DFT results

Task: estimate the DFT-PBE result for BaAgGe (space group Immm).
Answer: density 5.96 g/cm³, cohesion energy 3.14 eV/atom and N(E<sub>F</sub>) 0.72 per eV per atom

Q: What does DFT-PBE give for La<sub>2</sub>InGe<sub>2</sub> (space group P4/mbm)?
A: The density is 6.69 g/cm³, the energy above the lowest-energy combination of other phases is -34 meV atom⁻¹, the cohesion energy is 4.42 eV/atom and the N(E<sub>F</sub>) is 0.52 per eV per atom.

Task: estimate the r2SCAN+rVV10 result for Ba4BeZnP4 (space group I222).
Answer: density 4.54 g/cm³, energy above the lowest-energy combination of other phases 8 meV atom⁻¹ and cohesion energy 3.95 eV/atom

Q: What does r2SCAN+rVV10 give for marcasite-type RuAs2 (space group Pnnm)?
A: The density is 8.31 g/cm³, the energy above the lowest-energy combination of other phases is -143 meV atom⁻¹ and the cohesion energy is 4.74 eV/atom.
Experiment gives it a density of 8.25 g/cm³ (marcasite, from X-ray cell).

Task: estimate the DFT-PBE result for FeSi (space group Pm-3m).
Answer: density 6.64 g/cm³, cohesion energy 5.22 eV/atom and N(E<sub>F</sub>) 0.18 per eV per atom
In the lab, FeSi (P213) shows a density of 6.1 g/cm³ (300 K).

Q: What does DFT-r2SCAN give for AlB (space group R-3m)?
A: The density is 2.99 g/cm³, the energy above the lowest-energy combination of other phases is 34 meV atom⁻¹, the cohesion energy is 4.90 eV/atom and the N(E<sub>F</sub>) is 0.20 per eV per atom.

Q: What does DFT-r2SCAN give for CsTaSe<sub>3</sub> (space group Cmc2<sub>1</sub>)?
A: The density is 5.74 g/cm³, the energy above the lowest-energy combination of other phases is -41 meV atom⁻¹ and the cohesion energy is 4.42 eV/atom.

Q: What does r2SCAN+rVV10 give for CsInZr<sub>2</sub>O<sub>6</sub> (space group P-1)?
A: The density is 5.13 g/cm³, the energy above the lowest-energy combination of other phases is 44 meV atom⁻¹ and the cohesion energy is 6.21 eV/atom.

Task: estimate the r2SCAN+D4 result for ordered CuI<sub>0.5</sub>Cl<sub>0.5</sub> (space group P4/nmm).
Answer: density 5.38 g/cm³ and energy above the lowest-energy combination of other phases 80 meV atom⁻¹

Q: What does r2SCAN+rVV10 give for CaPt3B (space group Pm-3m)?
A: The density is 13.59 g/cm³, the energy above the lowest-energy combination of other phases is 153 meV atom⁻¹, the cohesion energy is 6.01 eV/atom and the N(E<sub>F</sub>) is 0.87 per eV per atom.

Task: estimate the DFT-r2SCAN result for Er<sub>5</sub>Pt<sub>3</sub> (space group I4/mcm).
Answer: density 12.98 g/cm³, energy above the lowest-energy combination of other phases 89 meV atom⁻¹ and N(E<sub>F</sub>) 0.71 per eV per atom

Q: What does vdW-DF3-opt2 give for HfP2S6 (space group Fdd2)?
A: The density is 3.11 g/cm³ and the energy above the lowest-energy combination of other phases is 13 meV atom⁻¹.

Task: estimate the r2SCAN+rVV10 result for AsTeI (space group P3m1).
Answer: density 5.70 g/cm³, energy above the lowest-energy combination of other phases -30 meV atom⁻¹ and cohesion energy 2.44 eV/atom

Task: estimate the DFT-r2SCAN result for NpAs (space group R-3m).
Answer: density 9.82 g/cm³, energy above the lowest-energy combination of other phases -281 meV atom⁻¹, cohesion energy 5.09 eV/atom and N(E<sub>F</sub>) 0.13 per eV per atom

Q: What does DFT-r2SCAN give for K<sub>2</sub>Cu<sub>9</sub>S<sub>6</sub> (space group Pm)?
A: The density is 4.35 g/cm³, the cohesion energy is 3.67 eV/atom and the N(E<sub>F</sub>) is 0.196 per eV per atom.

Task: estimate the DFT-r2SCAN result for Cs<sub>2</sub>BeGeO<sub>4</sub> (space group F-43m).
Answer: density 5.46 g/cm³ and cohesion energy 4.62 eV/atom